Calculated properties

crystal & space group & system & theory & mean O 1s core-level shift due to screening [eV] \\
\hline
Y2O4 & C2/m, monoclinic & element: O & DFT-r2SCAN & 1.77 \\
GdTi4C2O4 & P2/m & element: O & DFT-r2SCAN & 0.62 \\